Computed values

formula, symmetry, system, method, remark, quadrupolar coupling constant CQ for nitrogen-14 [MHz], Voronoi atomic spin population ρ [electrons]
Si2N2O, Cmc21, "vacancy of O, charge +1, spin 1/2, about Cs symmetry, nucleus: N with 3 Si at 1.69 to 1.75 Å, 1.69 Å from the atom with the most spin, mean of 2 alike, the lower in isotropic coupling's size of 2 such", r²SCAN on HSE06 geometries, this charge is never the stable one, -1.90, 0.055